Calculated properties

PET-OMat-S (machine-learned potential) gives SrNi2Ga2 (Fddd) an atomic volume of 19.0 Å³/atom.
r2SCAN meta-GGA predicts that Co substituting for Ni in Zr3IrNi2Zn3 (P-62m) (1 in 6) has a N(E) within ~0.4 eV of EF of 0.673 states/eV per atom.
r2SCAN+SOC gives the (001) surface of Nb2Pt3 (Immm) (21.2 Å film) a WF of 5.23 eV.
HSE06+D3(BJ) predicts that Ti substituting for Ta (site 1 of 2) in 6R-TaS2 (R3m) (1 in 8) has a substitutional energy of -1.09 eV.